| Crystal | Space group | Case | Functional | net Bader charge of hydrogen [e] | Shortest H-Ru interatomic distance [Å] | H height above the topmost host atom [Å] |
|---|---|---|---|---|---|---|
| Ru | P6_3/mmc, no. 194 | cleavage along a (0001) plane decorated with H interstitials, H at the cleaved surface after relaxation, H areal density 5.26 nm⁻², i.e. 1 per 3 in-plane primitive cells, uncharged cell, interlayer spacing 2.13 Å at the cut | r2SCAN | -0.27 | 1.899 | 1.06 |